- solid Rh2(C3H3N2)2(CO)4 (C3H3N2 has SMILES c1cn[n-]c1), molecular solid, orthorhombic Pnma, 4 formula units per unit cell: rev-vdW-DF2 mean Rh-C bond length 1.851 Å, mean Rh-N bond length 2.069 Å, min. intermol. C-C dist. 3.25 Å, shortest intermolecular oxygen–hydrogen contact distance 2.48 Å, min. intermol. O-O dist. 2.91 Å, shortest intermolecular rhodium–carbon contact distance 3.87 Å